Calculated properties

formula, functional, remark, result
interstitial H2 in amorphous In-Zn-O (In:Zn = 1:5), HISS, a learned potential made the glass; not checked against measurements, standard deviation over void-adjacent sites of the lowest single-step barrier for H2 dissociation into a metal-bound H and a hydroxyl in charge state 0 0.35 eV; scatter (one standard deviation) among sites beside voids of the barrier for the easiest single jump of H2 to another position in charge state 0 0.15 eV
an interstitial H2 molecule in amorphous In-Ga oxide (In:Ga = 1:1), HISS, a learned potential made the glass; not checked against measurements, standard deviation over void-adjacent sites of the lowest single-step barrier for H2 dissociation into a metal-bound H and a hydroxyl in charge state 0 0.21 eV; scatter (one standard deviation) among sites beside voids of the barrier for the easiest single jump of H2 to another position in charge state 0 0.45 eV
interstitial H2 in a-InGaZnO with In:Ga:Zn = 2:3:1, HSE06, a learned potential made the glass; not checked against measurements, standard deviation over void-adjacent sites of the lowest single-step barrier for H2 dissociation into a metal-bound H and a hydroxyl in charge state 0 0.25 eV; scatter (one standard deviation) among sites beside voids of the barrier for the easiest single jump of H2 to another position in charge state 0 0.45 eV
an interstitial H2 molecule in amorphous In-Ga-Zn oxide (In:Ga:Zn = 1:1:4), HSE06 (relaxed in HSE06), a learned potential made the glass; not checked against measurements, standard deviation over void-adjacent sites of the lowest single-step barrier for H2 dissociation into a metal-bound H and a hydroxyl in charge state 0 0.18 eV; scatter (one standard deviation) among sites beside voids of the barrier for the easiest single jump of H2 to another position in charge state 0 0.24 eV
interstitial H2 in amorphous Ga-Zn-O (Ga:Zn = 5:1), DD-PBE0, a learned potential made the glass; not checked against measurements, standard deviation over void-adjacent sites of the lowest single-step barrier for H2 dissociation into a metal-bound H and a hydroxyl in charge state 0 0.21 eV; scatter (one standard deviation) among sites beside voids of the barrier for the easiest single jump of H2 to another position in charge state 0 0.47 eV
interstitial H2 in amorphous In-Zn-O (In:Zn = 5:1), HSE06, a learned potential made the glass; not checked against measurements, standard deviation over void-adjacent sites of the lowest single-step barrier for H2 dissociation into a metal-bound H and a hydroxyl in charge state 0 0.25 eV; scatter (one standard deviation) among sites beside voids of the barrier for the easiest single jump of H2 to another position in charge state 0 0.48 eV
H2 interstitial in amorphous InGaZnO4 with a low mass density of 5.53 g cm⁻³, r²SCAN, a learned potential made the glass; not checked against measurements, scatter (one standard deviation) among sites beside voids of the barrier for the easiest single jump of H2 to another position in charge state 0 0.23 eV; standard deviation over void-adjacent sites of the lowest single-step barrier for H2 dissociation into a metal-bound H and a hydroxyl in charge state 0 0.25 eV
interstitial H2 in a-InGaZnO with In:Ga:Zn = 4:2:3, HSE06 (relaxed in HSE06), a learned potential made the glass; not checked against measurements, standard deviation over void-adjacent sites of the lowest single-step barrier for H2 dissociation into a metal-bound H and a hydroxyl in charge state 0 0.09 eV; scatter (one standard deviation) among sites beside voids of the barrier for the easiest single jump of H2 to another position in charge state 0 0.71 eV
H2 interstitial in amorphous In2O3, r²SCAN, a learned potential made the glass; not checked against measurements, scatter (one standard deviation) among sites beside voids of the barrier for the easiest single jump of H2 to another position in charge state 0 0.36 eV; standard deviation over void-adjacent sites of the lowest single-step barrier for H2 dissociation into a metal-bound H and a hydroxyl in charge state 0 0.04 eV
an interstitial H2 molecule in amorphous In-Ga-Zn oxide (In:Ga:Zn = 2:1:2), HSE06, a learned potential made the glass; not checked against measurements, standard deviation over void-adjacent sites of the lowest single-step barrier for H2 dissociation into a metal-bound H and a hydroxyl in charge state 0 0.05 eV; scatter (one standard deviation) among sites beside voids of the barrier for the easiest single jump of H2 to another position in charge state 0 0.28 eV